Simulation summary

According to r2SCAN-D4//ωB97X-D3(BJ), the splitting of a free ReOF molecule into neutral ReO and F fragments (remark: not checked against measurements; a ground state's spin is unsure; lacks the spin-orbit correction) has a bond dissociation energy at 0 K of 6.13 eV.

According to r2SCAN+rVV10//rev-vdW-DF2, the reaction 7 Al(C2H5)3(g) + TiF4(g) → Al3Ti(s) + 4 Al(C2H5)2F(g) + 13 C2H4(g) + 13/2 H2(g) (remark: this method missed its lab check, putting depositions too far uphill) has a reaction energy from total electronic energies of 11.31 eV, a reaction free energy ΔG(T = 200 °C, p_i = 1 bar for each gas) of -0.09 eV, a reaction free energy ΔG(T = 300 °C, p_i = 1 bar for each gas) of -2.09 eV and a reaction free energy ΔG(T = 400 °C, p_i = 1 bar for each gas) of -4.08 eV.

At the r2SCAN on HSE06 geometries level, a La vacancy defect (v_La) in A-La2O3 (charge 0, spin 1/2, about C1 symmetry, nucleus: La with 8 O at 2.32 to 2.91 Å, 2.84 Å from the atom with the most spin) (remark: a lower, rearranged state exists; the state is in doubt) shows a net spin within the atom's Voronoi cell of -0.001 electrons.

At the scalar-relativistic r2SCAN level, an isolated system of two neutral gallium atoms (most stable electronic state found) shows a gap from the lowest to the next electron configuration found with the atoms 1.1 Å apart of 0.39 eV, a gap from the lowest to the next electron configuration found with the atoms 1.2 Å apart of 0.77 eV, a gap from the lowest to the next electron configuration found with the atoms 2 Å apart of 0.97 eV and a gap from the lowest to the next electron configuration found with the atoms 2.2 Å apart of 0.51 eV.

At the DD-PBE0 on HSE06 geometries level, Al on Hf's site next to interstitial H in monoclinic HfO2 (P21/c) (charge +1, spin 1/2, about C1 symmetry, nucleus: O with 3 Hf at 2.05 to 2.15 Å, 2.61 Å from the atom with the most spin) (remark: a lower, rearranged state exists) shows a ¹⁷O isotropic hyperfine coupling constant of -12.0 MHz, a ¹⁷O anisotropic hfi parameter (A∥ − a)/2 of -14.7 MHz and a net spin within the atom's Voronoi cell of 0.086 electrons.

According to HSE06+rVV10 on r2SCAN+rVV10 geometries, Ta adatom on a free-standing 1T-ZrS2 monolayer with a nearest-neighbour S divacancy across the layer, one vacancy in the top and one in the bottom face (remark: the same calculation in r2SCAN+rVV10 missed its lab check; includes a lasting relaxation of the sheet; the empty opening is metastable) has a relative energy of the permeation transition state (reference: isolated atom) of -4.96 eV and an E_TS for penetration vs. adatom on the pristine sheet of 0.71 eV.

According to RPBE//rev-vdW-DF2, Ru(MeCp)2 adsorbed on Ru(0001) (remark: the same calculation in rev-vdW-DF2 missed its lab check) has an adsorption energy E_ads (negative = bound) of 0.49 eV and an energy of formation from Ru(s), CH4(g) and H2(g) of 14.81 eV.

According to harmonic transition-state theory on RPBE//rev-vdW-DF2, the elementary step MoO2I2* + H* → MoO2I* + HI* on Mo(110) (remark: a bond is so stretched that an adsorbate may be little more than its pieces; no saddle, and the path may rise further) has a lg(k_rev/s⁻¹) at 300 °C, site-normalised, unit coverages of 11.0.

At the PBEsol ΔSCF on r2SCAN+rVV10 geometries level, a Cl atom (in Cl3Si; bonded to Si, and to Si of the surface) of reacted SiCl4 (split into Cl3Si (on N and Si) and Cl (on Si)) on adsorbate-free β-Si3N4(0001) (coverage = 0.67/nm2) (remark: not checked against measurements; the surface is metastable, as it has a lower form; other products may be lower) shows a Cl 2p3/2 core-electron binding energy shift (ΔCEBE) relative to Cl bound to Si in an isolated SiCl4 molecule of -0.13 eV.

According to BEEF-vdW on rescaled rev-vdW-DF2 geometries, substitutional Cu at a site 3.9 Å below the Pd(100) surface (remark: the same calculation in rev-vdW-DF2 missed its lab check on pure metals) has an E_sub (Cu replacing Pd, solid Cu and Pd as references) of -0.28 eV.

According to HSE06 hybrid DFT, O interstitial in amorphous In-Ga-O (In:Ga = 1:2) (peroxo site, q = 0 geometry: d(O–Ga) = 1.95 Å, d(O–In) = 2.18 Å, d(O′–In) = 2.14 and 2.15 Å) (remark: a learned potential made the glass; not checked against measurements, and a related check on crystals missed; a single hole may be bound too weakly; one site in one model; includes a lasting rearrangement of the glass) has a (0/-1) CTL below the CBM of 0.29 eV, a (-1/-2) CTL below the CBM of 1.64 eV, a (0/-1) CTL above the VBM of 2.76 eV and a (-1/-2) CTL above the VBM of 1.41 eV.

According to B2GP-PLYP-D3(BJ)//ωB97X-D3(BJ), the gas-phase dissociative electron attachment e⁻ + SeCl(NEtMe) → Se(NEtMe) + Cl⁻ (remark: not checked against measurements) has a 0 K thermochemical threshold energy of -1.03 eV.

According to ωB97M-V//ωB97X-D3(BJ), the gas-phase unimolecular decomposition of the SiHBr2I cation to SiBr2I + H⁺ (remark: not checked against measurements) has a dissociation energy (T = 0 K) of 7.47 eV.

According to r2SCAN meta-GGA, a S–vacancy defect pair (S_O–v_Si) in alpha-quartz SiO2 (P3_221) (net charge -2 e) (remark: such values missed their lab check) has an O 1s E_B(defective) − E_B(pristine) in the initial-state picture for an atom 5.0 Å from the defect centre of -1.19 eV.

According to HSE06 on r2SCAN geometries, an In atom (bonded to 5 O; 3.33 Å from the defect) at an O vacancy (charge 0; the missing O was bonded to 1 In and 2 Ga; nearest metals Ga at 1.7 Å, In at 1.9 Å, Ga at 2.4 Å, In at 3.3 Å and Ga at 3.4 Å) in amorphous InGaZnO4 generated with a cooling rate of 3 K/ps (remark: such values missed their lab check, which had only other elements; a learned potential made the glass; the sign means little, as η is near 1) has a C_Q(¹¹⁵In) of -287 MHz.

At the r2SCAN+rVV10 level, ZrO2:(Sc,Ta) in the polar Pca2₁ phase, on 12.5% and 12.5% of cation sites respectively (cell relaxed to zero stress, single Zr24Sc4Ta4O64 SQS, all units switched together via the tetragonal structure) shows a transition-state cell volume normalized per cation site of 33.51 Å^3 and a computed band gap E_g (at the transition state) of 4.21 eV.